{"compound": "SnInAuZr", "space_group": "Pmmm, orthorhombic", "system": "neutral Zr_{Au}, 32 atoms per supercell", "method": "LDA", "density of states N(E) averaged over approximately EF ± 0.4 eV [states/eV per atom]": 0.484}
{"compound": "ordered Ga₀.₅Al₀.₅Sb", "space_group": "I-42d, tetragonal", "method": "PET-OMAD-S+D3(BJ) (machine-learned potential)", "modulus of rigidity (Hill average) [GPa]": 28.19, "Hill-averaged Young's modulus [GPa]": 72.20, "C11 [GPa]": 79.38, "C12 [GPa]": 42.54, "C13 [GPa]": 42.54, "C33 [GPa]": 79.44}
{"compound": "RhSn2", "space_group": "I4/mcm", "system": "Re substituting for Sn, 1 in 16", "method": "optPBE-vdW", "density of states N(E) averaged over approximately EF ± 0.4 eV [states/eV per atom]": 0.533}
{"compound": "Fe5Rh", "space_group": "C2/m", "method": "r2SCAN+rVV10", "density of states N(E) averaged over approximately EF ± 0.2 eV [states/eV per atom]": 0.480, "spin polarization near the Fermi level [%]": -48.03, "largest atomic spin magnetic moment [μ_B]": 2.966}
{"compound": "MnRh2S4", "space_group": "I41/amd", "method": "PBEsol", "largest atomic spin magnetic moment [μ_B]": 3.576}
{"compound": "Ni₅Rh₄", "system": "(100)-oriented film, film thickness ~8 Å, {110}-oriented with respect to the parent cubic axes, Co in place of the outermost Ni", "method": "r²SCAN", "remark": "doubtful", "WF [eV]": 4.3}
{"compound": "Pt₂MnZr", "system": "(100)-oriented film, t ≈ 8 Å, outermost Mn atoms replaced with Fe", "method": "r²SCAN", "net magnetization [Bohr magnetons per atom]": 0.9}
{"compound": "Au₂Pd₂Mo", "space_group": "P-3m1, trigonal", "method": "r²SCAN", "V/N [Å³ per atom]": 16}
{"compound": "YMnVSi2", "space_group": "I-4m2", "system": "(100) surface, 7.6 Å film", "method": "PBEsol+DMFT", "largest persistent d-electron local moment in the paramagnet [μ_B]": 1.844, "maximum instantaneous local moment of a d shell [μ_B]": 2.614, "m*/m_band": 2.333}
{"compound": "Ag₅Pt", "space_group": "P4/mmm, tetragonal", "system": "neutral v_{Ag} (site 2 of 3), 24 atoms per supercell", "method": "r²SCAN", "average nearest-neighbor outward relaxation at the defect site [Å]": -0.021, "largest atomic shift in the host crystal [Å]": 0.039}
{"compound": "NiRb₂As₂", "space_group": "Cmcm, orthorhombic", "method": "r²SCAN", "lattice parameter along the a axis [Å]": 6.882, "unit-cell parameter b [Å]": 14.25, "unit-cell edge length c [Å]": 5.923}
{"compound": "ordered PtS₀.₅Se₀.₅", "space_group": "P-4m2, tetragonal", "system": "Sb_{S}, 1 out of 8", "method": "r²SCAN", "lattice parameter along the a axis [Å]": 3.600, "unit-cell edge length c [Å]": 6.350, "avg. dopant–NN distance (4 neighbors) [Å]": 2.514, "lattice volume change on a per-atom basis [%]": 2.287}